First-principles data

Q: What does CCSD(T)//ωB97X-D3(BJ) give for gaseous TiOF (name: fluorooxotitanium) (remark: not checked against measurements; a ground state's spin is unsure)?
A: The EA_adiab is 1.44 eV and the anion VDE is 1.44 eV.

Task: estimate the ωB97M-V//ωB97X-D3(BJ) result for gaseous GaF2(SMe2) (name: (dimethyl sulfide)difluorogallium) (remark: not checked against measurements).
Answer: adiabatic electron affinity for forming the anion as weakly bound fragments 2.46 eV

Task: estimate the ωB97M-V//ωB97X-D3(BJ) result for gaseous AlMe2(OMe) (name: methoxodimethylaluminium) (remark: not checked against measurements; the ion is at best metastable).
Answer: EA_adiab -0.21 eV and anion VDE 0.57 eV

Task: estimate the B2GP-PLYP-D3(BJ)//ωB97X-D3(BJ) result for gaseous TeH (name: tellurium monohydride).
Answer: EA_adiab 1.94 eV

Q: What does B2GP-PLYP-D3(BJ)//ωB97X-D3(BJ) give for gaseous Ti(NMe2)2 (name: bis(dimethylamido)titanium) (remark: not checked against measurements; spin-contaminated)?
A: The EA_adiab is 0.18 eV and the anion VDE is 0.21 eV.

Q: What does ωB97M-V//ωB97X-D3(BJ) give for gaseous Zr(allyl)Cl2 (name: (allyl)dichlorozirconium) (remark: not checked against measurements)?
A: The EA_adiab is 1.39 eV.

Q: What does r²SCAN-D4//ωB97X-D3(BJ) give for gaseous CuCp2 (name: bis(cyclopentadienyl)copper) (remark: not checked against measurements; the double hybrid and the other functionals disagree)?
A: The EA_ad (rearranged anion structure) is 1.95 eV.

Task: estimate the r²SCAN-D4//ωB97X-D3(BJ) result for gaseous AlH2(tBu) (name: (tert-butyl)dihydridoaluminium) (remark: not checked against measurements).
Answer: EA_adiab 0.57 eV and anion VDE 1.19 eV

Q: What does r²SCAN-D4//ωB97X-D3(BJ) give for gaseous SiCl (name: chlorosilylidyne radical) (remark: this method's mean absolute error is over its lab check's limit)?
A: The EA_adiab is 1.37 eV.

Task: estimate the B2GP-PLYP-D3(BJ)//ωB97X-D3(BJ) result for gaseous ZrCp(NMe2)3 (name: (cyclopentadienyl)tris(dimethylamido)zirconium) (remark: not checked against measurements; the ion is at best metastable).
Answer: EA_adiab -0.33 eV and anion VDE 0.24 eV

Q: What does r²SCAN-D4//ωB97X-D3(BJ) give for gaseous Mg(OAc)2 (name: bis(acetato)magnesium) (remark: not checked against measurements; the ion is at best metastable)?
A: The EA_adiab is 0.01 eV and the anion VDE is 0.87 eV.

Q: What does ωB97M-V//ωB97X-D3(BJ) give for gaseous PH2(CF3) (name: (trifluoromethyl)phosphine) (remark: not checked against measurements; the ion is at best metastable)?
A: The EA_adiab is -0.64 eV and the anion VDE is 1.22 eV.